Computed values

[r²SCAN with a full core hole] a-InGaZnO4 at a low density of 4.75 g/cm³, O atom (neighbours Zn at 1.98 Å (which has 4 O), Zn at 1.99 Å (4 O), Zn at 2.02 Å (4 O), In at 2.07 Å (5 O)), pristine, quenched model 5, 1 eV broadening, energies calibrated against the measured ZnO peak (remark: not checked against measurements; a learned potential made the glass): σ_peak (O K-edge absorption, 1st of 2 peaks) = 1.40 Mb, O K-edge XAS intensity at the top of peak 2 of 2 (as a cross section) = 0.57 Mb